First-principles data

## C<sub>8</sub>H<sub>13</sub>ClN<sub>2</sub>O<sub>4</sub>Pd (P2<sub>1</sub>/m)
r²SCAN+rVV10 results
hull distance: 542 meV atom⁻¹
cohesive energy: 4.17 eV atom⁻¹
mass per unit volume: 1.89 g cm⁻³

## K3SbS4 (Cmc21)
r²SCAN+rVV10 results
hull distance: 0.0 meV atom⁻¹
cohesive energy: 3.31 eV atom⁻¹
mass per unit volume: 2.69 g cm⁻³
ΔE<sub>f</sub> with SOC: -1.076 eV atom⁻¹